TaCr2 in Fd-3m, r2SCAN structure / HSE06 + Boltzmann transport with a constant mean free path (remark: the same calculation in r2SCAN missed its lab check) / nH(295 K) from the magnitude of the mean Hall coefficient 7.95 ×10²² cm⁻³ / 295 K Hall mobility per nm of MFP 0.736 cm2/V·s
IrSi in Pnma, No. 62, vacancies created by randomly removing Si atoms, Si-site fraction 6%, overall site fraction 3.0/100 / PBEsol (remark: part may come from the host's own distortion; a cell changed shape, which a film might not allow) / atomic RMSD from ideal lattice sites 0.12 angstrom / largest principal strain against the perfect crystal at equal volume (in any cell, uncertain by up to 2 points) 6.7 %
F-bearing a-HfO₂ + 3.3 HF(ads)/nm² in a rearranged geometry, removal of one surface atom as HfF4(g), surface area of 1.20 nm² per cell / RPBE//r2SCAN+rVV10 (remark: not checked against measurements; a rebuilt layer, which a real surface needn't reach; an upper bound; one patch of a glass that a learned potential made) / energy required for removal at the least strongly held site found, any ligands being taken from the surface 2.05 eV
amorphous ternary oxide containing indium and gallium in a mole ratio of 1 to 2, O atom (bonded to 1 In and 2 Ga; 3.00 Å from the defect) at interstitial H (charge -1; as H on metal; nearest metals Ga at 1.5 Å, In at 3.0 Å, In at 3.0 Å, Ga at 3.1 Å and Ga at 3.2 Å) / r²SCAN (remark: not checked against measurements; a learned potential made the glass; usually not the lowest form at this charge; without the cell's charged background, about 0.2 eV higher per unit of positive charge; with the core hole its sign may differ) / initial-state ΔBE(O 1s) vs. the O mean in the defect-free film -0.19 eV / O 1s BE shift (initial state only, same atom, defective minus pristine) -0.21 eV
diamond-cubic Ge in Fd-3m, Se on Ge's site, charge +1, 1 unpaired electron / PBEsol (remark: from a small supercell, whose images affect the defect strongly; the host's gap nearly or wholly closes in this functional; sensitive to a small gap between the defect's levels) / harmonic selenium–germanium stretch constant for the 3 closest germanium atoms 2.4 eV/Å² / k_stretch(Se–Ge) for the 4th nearest Ge 2.8 eV/Å²
Ru on Pt's site in free-standing monolayer 1T-PtS2 / rev-vdW-DF2 (remark: such values missed their lab check) / (-/2-) defect level above the top of the valence band 2.33 eV / (-/2-) defect level below the bottom of the conduction band -0.57 eV / ε(-1/-2) − E_vac -4.24 eV
surface reaction HCOOH_ads → CHOH_ads + O_ads on Rh(111) with 3.0 × 10¹⁴ cm⁻² of preadsorbed CH₂CHCH₂, in-plane cell area 1.01 nm² / rev-vdW-DF2 / O–C distance in the transition state, breaking bond 2.07 angstrom / rigid-slab imaginary frequency at the first-order saddle point, given as a positive number 350 1/cm / transition-state net Bader charge of the adsorbate -0.64 e / zero-point vibrational energy correction to the forward reaction barrier -0.03 eV
*BH₂N(CH₃)₂ → *BHN(CH₃)₂ + *H over Mo(110) / rev-vdW-DF2 (remark: this method missed its lab check) / forward activation barrier from the adsorbed reactant 0.50 eV / ETS relative to the gas-phase reactant -2.00 eV
amorphous ternary oxide containing indium and zinc in a mole ratio of 5 to 1, In atom (bonded to 6 O at 2.12 to 2.48 Å), undefected host, quenched structure no. 1 / HSE06 on r2SCAN geometries (remark: such values missed their lab check, which had only other elements; a learned potential made the glass) / ¹¹⁵In quadrupolar coupling constant C_Q 238 MHz
W(110) (clean surface), HfCl4 adsorbed on a full inhibitor layer of ethanethiol (bound by EtSH → C2H5S* + ½ H2; 6.1 per nm²), 10 Pa gas pressure, 1.48 nm² cell / transition-state theory on optB88-vdW//r2SCAN+rVV10 (remark: not checked against measurements; with estimated vibrations) / log10 of the equilibrium site occupancy (fraction of sites) by the intact molecule at 250 °C, neglecting reactions -9.6
*SiBr₃CH₃ → *SiBr₂CH₃ + *Br on Mo₃Si(110) (Si-terminated) / optB88-vdW//rev-vdW-DF2 (remark: the same calculation in rev-vdW-DF2 missed its lab check; an adsorbed state has a lower form, perhaps behind a barrier; DFT didn't follow the whole path) / forward activation barrier from the adsorbed reactant 0.20 eV
gas-phase dissociation Ta(NEt)I3 → Ta(NEt)I2 + I / r2SCAN-D4//ωB97X-D3(BJ) (remark: not checked against measurements) / bond dissociation energy D_0 3.50 eV
aqueous Si(OH)-NH at a corner of the cage Si4(NH)6, whose other corners bear H, bond at the dash intact, prior to any attack / ωB97M-V/SMD//B3LYP-D4 / Wiberg bond index of the Si–N bond to the leaving group 0.73 / charge of the central Si in Knizia's intrinsic atomic orbital scheme 1.79 e / charge of the departing N atom in the intrinsic atomic orbital basis -1.21 e / HOMO level -9.280 eV / LUMO energy (may be a diffuse state) 0.709 eV
bimolecular gas-phase exchange MoO₂Br₂ + Al(CH₃)₃ → MoO₂(CH₃)Br + Al(CH₃)₂Br / transition-state theory with Eckart tunneling on ωB97M-V//ωB97X-D3(BJ) (remark: not checked against measurements; overstated, as the saddle lies below the reactants) / log10 of the per-collision reaction probability at 100 °C in the high-pressure limit -2.0 / log10 of the per-collision reaction probability at 200 °C in the high-pressure limit -2.9 / log10 of the per-collision reaction probability at 300 °C in the high-pressure limit -3.4 / log10 of the per-collision reaction probability at 400 °C in the high-pressure limit -3.7
molecular N₂ at an interstitial site in a-In-Zn-O (In:Zn atomic ratio 1:1), cavity-adjacent site, molecular η¹-N₂ when q = 0, terminal N not metal-coordinated, bound N at r(Zn–N) = 2.49 Å, EC − EF = 0, relative to N₂(g) / HSE06 (relaxed in HSE06) (remark: a learned potential made the glass; not checked against measurements; without dispersion; one site in one model) / ΔEf (charge 0) 1.12 eV
P21/c ZrO₂ co-doped with 6.25% Gd and 3.12% Ce on the cation sublattice, charge-compensated by vacancies on 1.56% of O sites, fully relaxed, single Zr₂₉Gd₂CeO₆₃ SQS / HSE06 on r2SCAN+rVV10 geometries (remark: not checked against measurements; 4f levels left out) / shift of the highest occupied level from its position in the polar Pca2_1 phase, using anion alignment 0.00 eV / lowest unoccupied level relative to that of the polar Pca21 phase, aligned at the anions 0.04 eV
reaction H₂O₂ + InCl₂(SbH₂)(H₂O) → H₂O + InCl₂(OSbH₂)(H₂O) in aqueous solution, 1 M in pure H2O, no dissociation, no explicit solvent waters / DLPNO-CCSD(T)/CBS//B3LYP-D4 plus ωB97M-V/SMD solvation (remark: checked against only a few measurements) / reaction free energy at 25 °C -294.3 kJ mol⁻¹
clean Si(100)-p(2×2) with buckled dimers, N atom (in C8H24N4Ta; bonded to 2 C and Ta, and to Si of the surface) of reacted Ta(NMe2)5 (split into C6H18N3Ta (on Si) and 2 × C2H6N (on Si)), θ = 0.85 nm⁻² / r2SCAN ΔSCF on r2SCAN+rVV10 geometries (remark: its lab check passed, but had no case like this; other products may be lower) / N 1s binding energy (referenced to the vacuum level of the adsorbate-free surface, calibrated to one measured line) 404.10 eV
α-quartz SiO₂, complex formed by Si-site B and O-site F, charge -1, spin 1/2, about C1 symmetry, nucleus: O with 2 Si at 1.61 Å, 3.91 Å from the atom with the most spin / HSE06 (remark: this charge is never the stable one) / PAW-sphere p spin population of the atom 0.002 electrons
interstitial O in non-crystalline In-Zn oxide of metal ratio In:Zn = 2:1, at a site where it rests at charge 0 as a peroxide ion, with O bonded to In at 2.18 Å, In at 2.28 Å, In at 2.38 Å, In at 2.59 Å, and O bonded to In at 2.23 Å, In at 2.33 Å, In at 2.49 Å / HISS (remark: a learned potential made the glass; not checked against measurements, and a related check on crystals missed; a single hole may be bound too weakly; one site in one model; a lower form of another sort isn't counted) / effective correlation energy U_eff -0.85 eV
the reaction SiCl3CH3* → SiCl2CH3* + Cl* on Si-terminated C49-TiSi2(021) (axes a < c < b) / r2SCAN+rVV10//rev-vdW-DF2 (remark: the same calculation in rev-vdW-DF2 missed its lab check) / forward activation barrier from the adsorbed reactant 0.82 eV / ETS relative to the gas-phase reactant 0.43 eV
gas-phase reaction GaMe2(NEt2) → GaHMe2 + EtN=CHMe / PBE0-D3(BJ) (remark: not checked against measurements) / ΔH‡_298K for a single step 142.5 kJ mol⁻¹ / Δ‡S (one step, 298 K, 1 bar) -11 J/(mol K)
gas-phase reaction NbF5(PH3) → NbF5 + PH3 / CCSD(T)//PBE0-D3(BJ) (remark: not checked against measurements) / BDE_298 50.9 kJ mol⁻¹
bond scission in SiBrCH₃* yielding SiCH₃* + Br* on Si-terminated TiSi(210) (axes chosen so that b < c < a) / RPBE//rev-vdW-DF2 (remark: not checked against measurements) / ΔrE for separately adsorbed species 0.27 eV
gaseous PO(OH), name: hydroxooxophosphorus / ωB97M-V//ωB97X-D3(BJ) / 2S+1 (ground state) 1
OH-covered amorphous InGaZnO₄ (6.9 nm⁻²), etch step *Ga + *OH + HCl(g) → *Ga-Cl + H2O(g) (HCl turning OH into H2O, with its Cl going to Ga), surface area of 1.16 nm² per cell / ωB97M-V//r2SCAN+rVV10 (remark: not checked against measurements; one patch of a glass that a learned potential made; the surface is metastable, as it has a lower form) / adsorption energy of the unreacted molecule (negative = exothermic) -0.38 eV / net reaction energy including product desorption, relative to the separated reactants -0.78 eV / ΔE_rxn (separated reactants → adsorbed products, before desorption) -1.41 eV / desorption energy of the product molecule 0.63 eV
ordered In₀.₁₂₅Al₀.₈₇₅N in Cm, No. 8, Al-site Au, chemically ordered alloy, 4b site, 4 N neighbors, mean bond length 1.90 Å / r²SCAN (remark: this charge state isn't settled) / gold Bader net charge at a total defect charge of +1 0.66 e / gold Bader net charge at a total defect charge of 0 0.51 e
WO2Cl2 adsorbed on Si-terminated tetragonal WSi2(112) / r2SCAN+rVV10//rev-vdW-DF2 (remark: the same calculation in rev-vdW-DF2 missed its lab check) / E_ads (negative if bound) -3.32 eV / E_form using solid W and HCl, H₂O and H₂ gases as references -3.88 eV
HF/Pt(111), clean surface, associative (non-dissociative) adsorption at 0.94 nm⁻² / r2SCAN+rVV10 / deformation energy of the substrate 0.00 eV / deformation energy of the adsorbate 0.01 eV / adsorbate-surface interaction energy E_int at the adsorbed geometry -0.25 eV / nonlocal vdW term of the adsorption energy -0.09 eV / ΔZPVE upon adsorption 0.01 eV / highest harmonic vibrational frequency of the adsorbate 3765 1/cm
amorphous In-Ga-Zn-O (In:Ga:Zn = 1:1:2), In atom (bonded to 5 O at 2.04 to 2.20 Å) (the lower in coupling of 2 such), undefected host, quenched structure no. 5 / r2SCAN with semicore states (remark: such values missed their lab check, which had only other elements; a learned potential made the glass) / ¹¹⁵In quadrupolar coupling constant C_Q -248 MHz
zinc-blende InAs in F-43m, No. 216, In-site Gd / r2SCAN+rVV10 / gadolinium Bader net charge at a total defect charge of 0 1.68 e
delta-SnAu in P6₃/mmc, No. 194 / r2SCAN + SOC + Boltzmann transport (remark: the same calculation in r2SCAN missed its lab check) / ρph along the a axis at 673 K 26.9 μΩ-cm / c-axis phonon-limited resistivity at 673 K 37.3 μΩ-cm / orientationally averaged phonon-limited resistivity at 673 K 29.6 μΩ-cm